DFT results

compound	space group	experiment	method	average linear thermal expansion coefficient at room temperature (HSE06, full QHA) [ppm/K]
rock-salt BaO	Fm-3m	linear thermal expansion coefficient = 12.8 10⁻⁶/K (NaCl type, mean coefficient on heating, labelled alpha-1000)	fully quasi-harmonic phonons in HSE06 (with r2SCAN's k-mesh correction)	19.5
Sr₄GeSi₃O₈(OH)₈	#3	-	fully quasi-harmonic phonons in HSE06 (with r2SCAN's k-mesh correction)	13.2